Task: estimate the r2SCAN meta-GGA result for Ba3LaBi2O9 (P-3m1).
Answer: Ba-5d N(EF) per eV per Ba atom 0.001, La-5d N(EF) per eV per La atom 0.081, La-4f N(EF) per eV per La atom 0.026, Bi-6s N(EF) per eV per Bi atom 0.26, Bi-6p N(EF) per eV per Bi atom 0.052 and O-2p N(EF) per eV per O atom 0.12

Task: estimate the r2SCAN meta-GGA result for tetragonal SrAu4As2 (P4_2/mnm).
Answer: Sr-4d N(EF) per eV per Sr atom 0.18, Au-5d N(EF) per eV per Au atom 0.093, As-4s N(EF) per eV per As atom 0.062 and As-4p N(EF) per eV per As atom 0.33

Task: estimate the r2SCAN meta-GGA result for tetragonal Ni12IrZn3 (P4/mmm).
Answer: Ni-3d N(EF) per eV per Ni atom 0.80, Ir-5d N(EF) per eV per Ir atom 0.97 and Zn-3d N(EF) per eV per Zn atom 0.019

Task: estimate the r2SCAN meta-GGA result for Sc2RhAu (P4/mmm).
Answer: Sc-3d N(EF) per eV per Sc atom 0.55, Rh-4d N(EF) per eV per Rh atom 0.49 and Au-5d N(EF) per eV per Au atom 0.095

Task: estimate the r2SCAN meta-GGA result for monoclinic Ir3Te4Se2 (C2/m).
Answer: Ir-5d N(EF) per eV per Ir atom 0.19, Te-5s N(EF) per eV per Te atom 0.021, Te-5p N(EF) per eV per Te atom 0.18 and Se-4p N(EF) per eV per Se atom 0.14

Task: estimate the r2SCAN meta-GGA result for monoclinic Pd3PtBi4 (Cm).
Answer: Pd-4d N(EF) per eV per Pd atom 0.24, Pt-5d N(EF) per eV per Pt atom 0.30, Bi-6s N(EF) per eV per Bi atom 0.051 and Bi-6p N(EF) per eV per Bi atom 0.45

Q: What does r2SCAN meta-GGA give for tetragonal AgAu3 (I4/mmm)?
A: The Ag-4d N(EF) per eV per Ag atom is 0.045 and the Au-5d N(EF) per eV per Au atom is 0.080.

Q: What does r2SCAN meta-GGA give for Gd2Ag (I4/mmm)?
A: The Gd-5d N(EF) per eV per Gd atom is 0.67, the Gd-4f N(EF) per eV per Gd atom is 0.046 and the Ag-4d N(EF) per eV per Ag atom is 0.051.

Q: What does r2SCAN meta-GGA give for Mg6ZrSn (Amm2)?
A: The Zr-4d N(EF) per eV per Zr atom is 1.25, the Sn-5s N(EF) per eV per Sn atom is 0.039 and the Sn-5p N(EF) per eV per Sn atom is 0.27.

Q: What does r2SCAN meta-GGA give for Ba5Au2Ga2 (Cmce)?
A: The Ba-5d N(EF) per eV per Ba atom is 0.83, the Au-5d N(EF) per eV per Au atom is 0.038, the Ga-4s N(EF) per eV per Ga atom is 0.034 and the Ga-4p N(EF) per eV per Ga atom is 0.73.

Task: estimate the r2SCAN meta-GGA result for monoclinic Pd8B2As (C2/m).
Answer: Pd-4d N(EF) per eV per Pd atom 0.30, B-2p N(EF) per eV per B atom 0.29, As-4s N(EF) per eV per As atom 0.051 and As-4p N(EF) per eV per As atom 0.53

Task: estimate the r2SCAN meta-GGA result for orthorhombic MgNiGa4 (Cmcm).
Answer: Ni-3d N(EF) per eV per Ni atom 0.31, Ga-4s N(EF) per eV per Ga atom 0.063 and Ga-4p N(EF) per eV per Ga atom 0.28